Calculated properties

With DFT (PBEsol), we obtain for Ti5Al (Cmmm) (remark: doubtful: it relaxed to a cell whose proportions differ from the given one's by over 8%) a density of states within about 0.4 eV of the Fermi level of 1.258 states/eV per atom.
With r2SCAN meta-GGA, we obtain for a neutral Cu-on-Ag antisite in AgCu2 (No. 227) (48 atoms/cell) a density of states within about 0.4 eV of the Fermi level of 0.279 states/eV per atom.
Calculations on LaRhNiGa2 (No. 129) with r2SCAN meta-GGA yield a density of states within about 0.4 eV of the Fermi level of 0.551 states/eV per atom.
Calculations on Sr-site Lu in Sr2Cu3O5 (No. 65) (substituted fraction x = 1/8) with BLYP yield a density of states within about 0.4 eV of the Fermi level of 0.257 states/eV per atom.
Calculations on N substituting for S (site 1 of 2) in Y4SiSeS2 (P2/m) (25% N) with DFT (PBEsol) yield a density of states within about 0.4 eV of the Fermi level of 0.317 states/eV per atom.
Calculations on a neutral Pt-on-Cu antisite in Pt3Cu2 (No. 166) (35 atoms/cell) with DFT (PBEsol) yield a density of states within about 0.4 eV of the Fermi level of 0.848 states/eV per atom.
With MS0, we obtain for a neutral Ti vacancy in WTi2SnS8 (No. 12) (36 atoms/cell) a density of states within about 0.4 eV of the Fermi level of 0.275 states/eV per atom.
Calculations on Pd substituting for Al in A15 Nb3Al (Pm-3n) (1 in 16) with vdW-DF3-opt1 yield a density of states within about 0.4 eV of the Fermi level of 1.202 states/eV per atom.
Calculations on Ti-site vanadium (site 2 of 2) in TiTaRu2 (No. 65) (substituted fraction x = 1/6) with SCAN+rVV10 yield a density of states within about 0.4 eV of the Fermi level of 0.819 states/eV per atom.
With HSE06 hybrid DFT, we obtain for a neutral Si vacancy (14-fold site) in ZrTiGeSi3 (C2221) (36-atom cell) a density of states within about 0.4 eV of the Fermi level of 0.342 states/eV per atom.
With HSE06 hybrid DFT, we obtain for Nb-site W (site 3 of 3) in a sheet of Nb3ReSe8 (substituted fraction x = 1/9) (remark: doubtful: the cell isn't fully relaxed) a density of states within about 0.4 eV of the Fermi level of 0.125 states/eV per atom, a spin polarisation near the Fermi level of -7.69 %, a net spin moment of the cell of 2.999 μB and a largest spin moment on one atom of 0.445 μB.
With DFT (PBEsol), we obtain for N-site C in Ba2IrAgN (No. 123) (substituted fraction x = 1/6) a density of states within about 0.4 eV of the Fermi level of 0.384 states/eV per atom.
Calculations on Sn-site Sb (4-fold site) in MgIr2Sn2 (No. 13) (substituted fraction x = 1/12) with r2SCAN meta-GGA yield a density of states within about 0.4 eV of the Fermi level of 0.385 states/eV per atom.
With DFT (PBEsol), we obtain for a neutral O vacancy (3-fold site) in RbO8 (No. 12) (36 atoms/cell) (remark: doubtful: the average over energy may be far from the value at the Fermi level itself, and can even change the other way) a density of states within about 0.4 eV of the Fermi level of 0.418 states/eV per atom.
Calculations on Ag-site Ru in Ti2Ag (No. 139) (substituted fraction x = 1/9) with r2SCAN+SOC yield a density of states within about 0.4 eV of the Fermi level of 0.611 states/eV per atom.
Calculations on Fe3Co (No. 65) with DFT (PBEsol) yield a density of states within about 0.4 eV of the Fermi level of 0.734 states/eV per atom, a spin polarisation near the Fermi level of 6.48 % and a largest spin moment on one atom of 2.582 μB.
Calculations on Nb-site Sn (site 3 of 7) in Ti3Nb13 (No. 38) (substituted fraction x = 1/26) with r2SCAN meta-GGA yield a density of states within about 0.4 eV of the Fermi level of 1.321 states/eV per atom.
Calculations on Pd6Au5Al (Immm) with HSE06 hybrid DFT yield a density of states within about 0.4 eV of the Fermi level of 0.229 states/eV per atom.
With SCAN, we obtain for Ta-site Zr (site 2 of 2) in Ti3Ta2NbRu6 (No. 99) (substituted fraction x = 1/4) a density of states within about 0.4 eV of the Fermi level of 0.944 states/eV per atom.
With HSE06 hybrid DFT, we obtain for neutral B at an interstitial site in Pd4Ga3Ge (No. 146) (32 atoms/cell) a density of states within about 0.4 eV of the Fermi level of 0.236 states/eV per atom.
With rVV10, we obtain for S-site Te in TaSn3SSe7 (No. 156) (substituted fraction x = 1/4) a density of states within about 0.4 eV of the Fermi level of 0.261 states/eV per atom.
Calculations on Cr3Si-type Mo3Al with r2SCAN+D3(BJ)-ATM yield a density of states within about 0.4 eV of the Fermi level of 0.421 states/eV per atom.
Calculations on In-site Si in B2 PdIn (substituted fraction x = 1/16) with DFT (PBEsol) yield a density of states within about 0.4 eV of the Fermi level of 0.349 states/eV per atom.
Calculations on Hf substituting for Mo in NbMo2Si6 (C222) (1 in 8) with HSE06 hybrid DFT (remark: doubtful: the average over energy may be far from the value at the Fermi level itself, and can even change the other way) yield a density of states within about 0.4 eV of the Fermi level of 0.224 states/eV per atom.